A Zn atom (bonded to 4 O; 3.28 Å from the defect) at interstitial H (charge -1; as H on metal; nearest metals In at 1.8 Å, In at 2.8 Å, Zn at 3.1 Å, Ga at 3.1 Å and Zn at 3.3 Å) in melt-quenched amorphous InGaZnO$_{4}$ (quench rate 270 K/ps) was studied in HSE06 on r2SCAN geometries (remark: such values missed their lab check; a learned potential made the glass; usually not the lowest form at this charge), where its C_Q(⁶⁷Zn) equals 22.4 MHz.